Calculated properties

- gas-phase dissociation Pd(PMe3)⁺ → Pd⁺ + PMe3: ωB97M-V//ωB97X-D3(BJ) (remark: not checked against measurements; unsure, as CCSD(T) disagrees) 0 K dissociation energy 3.43 eV
- TiAl3 [I4/mmm], interstitial B, most stable site, B taken from B2H6 with release of H2: PBEsol on rescaled r2SCAN geometries (remark: not checked against measurements) E_sol (no ZPE) 1.01 eV, solution energy E_sol with r²SCAN ZPE 0.70 eV
- the reaction CH2NH* → CH2N* + H* on Si-terminated CoSi2(111): r2SCAN+rVV10//rev-vdW-DF2 (remark: the same calculation in rev-vdW-DF2 missed its lab check) forward barrier E_a,fwd, referenced to the adsorbed reactant 1.40 eV, apparent activation barrier, referenced to the gas-phase reactant -0.50 eV
- gas-phase reaction PtCl2 → PtCl + Cl: a collision-limit estimate on r2SCAN-D4//PBE0-D3(BJ) with Lindemann falloff (remark: not checked against measurements; spin-orbit coupling is treated only roughly; the program warned about an electronic state) log10(k_max / s⁻¹) at 300 °C in 100 Pa N₂, with k_max an upper bound on the rate constant -23.2
- interstitial H in amorphous InGaZnO4, 168-atom sample no. 3: r2SCAN (remark: a learned potential made the glass; not checked against measurements; the RPA puts such levels lower in energy) (+1/-1) transition level below the conduction band minimum (most stable site for each charge state, hydride only for charge -1) -1.02 eV, E_C − ε(+1/-1) with each charge state at its lowest-energy site -0.65 eV
- the gas-phase dissociative electron attachment e⁻ + IrO2I2 → IrOI2 + O⁻: r2SCAN-D4//ωB97X-D3(BJ) (remark: not checked against measurements) minimum energy thermochemically required for the reaction at 0 K 2.38 eV
- fifth transition state in the aqueous cleavage of the Si-N bond of Si(NH2)3-NHSiH3 (a cluster model of silicon nitride) by water (helped by ethylenediamine), 3 further explicit waters, etchant at 1 mol/L, associative path; at this point: H transfer: ωB97M-V/SMD//B3LYP-D4 Wiberg bond index (WBI) for the Si-N bond to the departing group 0.44, IAO net charge q(Si) of the central atom 1.71 e, IAO charge on the leaving N -0.95 e
- gaseous ZnEtF, name: ethylfluorozinc: binary-encounter-Bethe (BEB) theory on Hartree-Fock orbitals with an ωB97M-V threshold (remark: not checked against measurements) total ionisation cross section σ_ion for 12 eV electrons 0.175 Å², total ionisation cross section σ_ion for 15 eV electrons 0.678 Å², total ionisation cross section σ_ion for 20 eV electrons 2.42 Å², total ionisation cross section σ_ion for 30 eV electrons 5.22 Å², total ionisation cross section σ_ion for 50 eV electrons 7.87 Å², total ionisation cross section σ_ion for 70 eV electrons 8.69 Å²
- 6-layer stack of BN in Ab Bc Ca Ab Bc Ca stacking, stacking listed bottom to top, anions in uppercase: rev-vdW-DF2 (remark: not checked against measurements) V_2 − V_1 (mean electrostatic potential at each layer's atoms, layers numbered from the bottom) 163.0 mV, V_3 − V_2 (mean electrostatic potential at each layer's atoms, layers numbered from the bottom) 143.3 mV, V_4 − V_3 (mean electrostatic potential at each layer's atoms, layers numbered from the bottom) 141.8 mV, V_5 − V_4 (mean electrostatic potential at each layer's atoms, layers numbered from the bottom) 140.0 mV, V_6 − V_5 (mean electrostatic potential at each layer's atoms, layers numbered from the bottom) 107.9 mV
- aqueous cleavage of the Si-N bond of Si(NH2)-NH at a corner of the cage Si4(NH)6, whose other corners bear H (a cluster model of silicon nitride) by acid hydrolysis with H3O⁺, 3 added explicit waters, c(etchant) = 1 mol/L, along the associative path: LC-ωPBE-D3(BJ)/SMD//B3LYP-D4 (remark: this method missed its lab check; ωB97M-V's Si-N barriers are far below those from measured etch rates) ΔG‡ at 25 °C (maximum rise in G from the reactants or any prior minimum) 19.3 kJ mol⁻¹, log10(k_Eyring/s⁻¹) per bond at 25 °C with 1 mol/L etchant 9.4
- reconstructed clean β-Ga₂O₃(010) surface after adsorption of 5.1 HBr molecules per nm², reaction HBr(g) → HBr(surface, split or whole), 1.37 nm^2 surface supercell: HSE06//r2SCAN+rVV10 (remark: not checked against measurements; a rebuilt layer, which a real surface needn't reach) coverage-averaged reaction energy, 0 → this coverage -1.96 eV, mean energy change of the reaction on going from 2.9 nm⁻² to this coverage -1.40 eV
- decomposition of adsorbed Al(CH₃)₂Cl₂ to adsorbed Al(CH₃)Cl₂ and adsorbed CH₃ on Al/Ni-terminated NiAl(110): rev-vdW-DF2 (remark: this method puts whole depositions too far uphill) ΔE_rxn (species adsorbed separately) -0.30 eV
- baddeleyite-type hafnium dioxide, Vac_{O}-Mg_{Hf} pair, charge +1, spin 1/2, on the O site with 3 Hf at a mean 2.08 Å, about C1 symmetry, nucleus: O with 3 Hf at 2.04 to 2.17 Å, 2.58 Å from the atom with the most spin: HSE06 (remark: this charge is never the stable one) ¹⁷O isotropic hyperfine coupling constant -16.8 MHz, b(¹⁷O) in A∥ = a + 2b -12.6 MHz, Voronoi spin population of the atom 0.072 electrons, local s-channel spin population (PAW-sphere projection) 0.003 electrons, net p-electron spin within the atom's projector augmented-wave sphere 0.065 electrons
- amorphous Ta₂O₅ with 4.7×10¹⁴ OH/cm², reaction O-H* + MoCl5 → O-MoCl4* + HCl at a full inhibitor layer of acetic acid (bound by AcOH + OH* → C2H3O2* + H2O; 3.9 per nm²), less one molecule per cell,, simulation cell cross-section 1.27 nm²: optB88-vdW//r2SCAN+rVV10 (remark: not checked against measurements; one patch of a glass that a learned potential made; the slab has a lower form) transition-state energy relative to the separated reactants -0.70 eV, E_TS − E_IS, with the adsorbed state as initial state (IS) 1.02 eV, E_TS(inhibited) − E_TS(uninhibited), each at its best site 1.41 eV, reaction energy from the separated reactants to the adsorbed products -1.61 eV, reaction energy between isolated reactants and isolated products -1.28 eV
- As dangling-bond defect (two Ga back bonds) in the near-interface region of the Al₂O₃/GaAs(001) stack with As-terminated GaAs, 0.7 Å into the GaAs from interface 1, the upper As-terminated (001) face of GaAs against Al2O3, total charge 0, reaction: among the atoms of As• + HF, a step that breaks As-As, O-Al and F-H and forms As-H, As-As and Al-F: LC-ωPBE (remark: one path at one site in one model; a more direct path may be much lower; an end point may not be fully relaxed; may include a change elsewhere in the stack; not checked against measurements) forward reaction barrier 0.65 eV
- two-atom system of uncharged B and O in free space, collision treated classically, repulsive wall only, lowest state found, as a function of relative translational energy: scalar-relativistic CCSD(T) (remark: not checked against measurements) σ_m at 100 eV 1.14 Å², σ_m at 300 eV 0.564 Å², σ_m at 1000 eV 0.195 Å², σ_m at 3000 eV 0.0629 Å²
- gaseous ZrCl2(NMe2)2, name: dichlorobis(dimethylamido)zirconium: ωB97M-V//ωB97X-D3(BJ) ΔE for cation relaxation from the neutral equilibrium structure -0.67 eV
- α-quartz silicon dioxide, Fe_{Si} defect, Δμ_i = 0 for all elements, relative to the elemental phases: rev-vdW-DF2 with HSE06 band edges (remark: not checked against measurements) defect formation energy at mid-gap 5.64 eV, stable charge state q at midgap E_F -1 e
- aqueous Ge–Si scission in a Ge(SiH₃)(OH)₂-SiH₃ cluster used to model SiGe (H2O as the attacking species, F⁻ as the assisting anion), 3 added explicit waters, c(etchant) = 1 mol/L, along the associative path: PBE0-D3(BJ)/SMD//B3LYP-D4 (remark: this method missed its lab check; in ωB97M-V/SMD it lies below a neighboring minimum, so is no barrier from that side) ΔG(separated reactants → TS3) at 25 °C with 2 H transfers in TS3 115.5 kJ mol⁻¹
- gaseous CoCp2, name: bis(cyclopentadienyl)cobalt: ωB97X-D3(BJ) (remark: a ground state's spin is unsure) smallest cobalt–carbon internuclear separation (central atom to ligand) 2.081 angstrom, longest centre–ligand distance r_max(Co–C) 2.142 angstrom, θ(Cp-Co-Cp) 180 deg
- amorphous Si3N4 with 4.3 F and 4.3 NH per nm², reaction N-H* + HfCp(NMe2)3 → N-Hf(C5H5)(NMe2)2* + HNMe2 (HfCp(NMe2)3 = (cyclopentadienyl)tris(dimethylamido)hafnium), 1.16 nm² cell, gas at 10 Pa: transition-state theory on rev-vdW-DF2//r2SCAN+rVV10 (remark: this method missed its lab check on sticking probabilities; crowded by its periodic images; its edge-sharing tetrahedra may be unusually reactive; one patch of a glass that a learned potential made; other bonds change too; the adsorbed molecule has a nearly broken bond; the slab has a lower form) log10 of the net rate per site in s⁻¹ at 150 °C, ignoring competing reactions -3.5, log10 of the net rate per site in s⁻¹ at 250 °C, ignoring competing reactions -4.0, log10 of the net rate per site in s⁻¹ at 350 °C, ignoring competing reactions -4.3, log10 of the net rate per site in s⁻¹ at 450 °C, ignoring competing reactions -4.5
- otherwise H-covered Si(001)-2×1 with rebonded SB steps, reaction SiHCl3(g) → SiCl3* + H* (dissociative adsorption) at two neighbouring rebonded atoms at a step's foot (bare Si and bare Si), 4.73 nm² cell: rev-vdW-DF2//r2SCAN+rVV10 (remark: r2SCAN+rVV10 missed its lab check on barriers) surface reaction barrier from the adsorbed reactant, E_act -0.07 eV, transition-state energy relative to the separated reactants -0.48 eV, reverse activation energy 2.24 eV, energetic span δE, max(E_j − E_i) with state j after state i 0.00 eV
- wurtzite AlN with Zn on 8.33% of the cation sites and Ti on 8.33% of the cation sites, (0001) film at +2% biaxial strain, one quasi-random Al40Zn4Ti4N48 cell, single domain: PBEsol (remark: not checked against measurements) elastic stiffness constant C11 319 GPa, elastic stiffness constant C12 117 GPa, elastic stiffness constant C13 112 GPa, elastic stiffness constant C33 247 GPa, elastic stiffness constant C44 107 GPa
- SiC [P63mc], N on Si's site at the stacking fault (4,1) on (0001), 4H polytype, Zhdanov numbers counted towards the Si face, charge +1: r2SCAN (VASP) Bader charge of N at the site nearest the fault plane -0.6 e, distance from N on the site closest to the fault plane to its nearest C neighbor 1.687 angstrom, off-site shift Δr(N) at the site closest to the fault 0.00 angstrom, Bader charge of N far from the fault -0.6 e, shortest nearest-neighbour distance d(N–C) at a site remote from the fault 1.678 angstrom, off-center displacement of N far from the fault 0.00 angstrom